Simulation summary

Cd₂SSe [P3m1, trigonal], neutral sulfur antisite on the selenium site, calculated in a cell of 36 atoms by PBE0@PBE => calculated widest band gap in the vicinity of the Fermi level 2.511 eV, calculated HOMO-LUMO gap 2.511 eV
monoclinic zirconia, nitrogen-on-oxygen substitution (4-fold site), 6.25% N doping by HSE06@PBE => calculated widest band gap in the vicinity of the Fermi level 3.103 eV, calculated HOMO-LUMO gap 1.861 eV, total spin moment per cell 1 Bohr magnetons, maximum spin magnetic moment on a single atom 0.226 Bohr magnetons; vs lab value: undoped ZrO2 (monoclinic, P21/c): band gap 5.83 eV (direct)
InAlAsSb [Pmm2, orthorhombic], germanium-on-arsenic substitution, 25% Ge doping by SCAN => calculated widest band gap in the vicinity of the Fermi level 0.202 eV, calculated HOMO-LUMO gap 0.000 eV
La5YO9 [Cm], neutral O vacancy (site 9 of 9), 30-atom cell by r2SCAN => calculated widest band gap in the vicinity of the Fermi level 3.198 eV, calculated HOMO-LUMO gap 0.732 eV